Simulation summary

Within r²SCAN+rVV10, a surface N atom (bonded to 3 Ti, and to Ti of the adsorbate; 0.2 Å above the adsorbate-free surface's top heavy atom) beside the adsorbed product of the step N-Ti(C5H5)(NMe2)2* + NH3 → N-Ti(C5H5)(NH2)(NMe2)* + HNMe2 (earlier: TiCp(NMe2)3 binds at N-H and loses NMe2 as HNMe2) on TiN(111) with NH adsorbed at 100% of the lattice positions that the next N atoms would occupy (adsorbate coverage of 1.08 per nm²) (remark: an idealized termination; the product may have lower forms) is found to have a distance from N to its nearest bonded Ti neighbour of 2.08 Å, a distance from N to its farthest bonded Ti neighbor of 2.10 Å and a N–Ti(ads) bond length of 1.94 Å.